DFT results

With LAK on r²SCAN geometries, we obtain for a Ga atom (bonded to 4 O at 1.80 to 1.87 Å) in low-density amorphous InGaZnO4 (5.53 g/cm³) (melt-quench model no. 3, without defects) (remark: such values missed their lab check; a learned potential made the glass) a C_Q (e²qQ/h) of ⁷¹Ga of 13.8 MHz.